crystal & symmetry & case & functional & result \\
\hline
CuMg$_4$As$_3$ & No. 187 & under 2 GPa pressure & SevenNet-0 (machine-learned potential) & volume 20.2 Å³ per atom \\
GeSnHf$_2$O$_6$ & No. 123 & under 2 GPa pressure & PBEsol & lattice constant a 4.077 Å; lattice constant c 8.154 Å; density 7.892 g/cm³; mean distance to the nearest neighbour 2.201 Å; mean distance from the Ge site to its 12 nearest neighbours 2.867 Å \\
Nb3Mo3AgAl & Pmm2 & - & PET-OMat-S (machine-learned potential) & lowest optical phonon at the zone centre (negative if imaginary) 82.77 cm⁻¹ \\
Tl3CoF6 & I4/mmm & - & PBE+U & volume 19.0 Å³ per atom \\
Hf$_2$GeSiO$_8$ & No. 82 & - & HSE06@PBE & calculated smallest direct gap 6.692 eV \\
InAlN2 & P3m1 & -3% uniaxial strain along [0001] & PET-OMat-S (machine-learned potential) & energy relative to the unstrained cell 10.47 meV/atom; uniaxial stress, positive in tension -8.164 GPa \\
In3PAsSb & Cm & - & PET-MAD-S 1.6+D3(BJ) (machine-learned potential) & volume 29.0 Å³ per atom \\
Sn$_3$PbS$_2$Se$_2$ & - & sheet, biaxially strained in plane by +1.5% & SevenNet-l3i5 (machine-learned potential) & energy relative to the unstrained cell 2.655 meV/atom; mean in-plane stress, positive in tension 0.587 N/m \\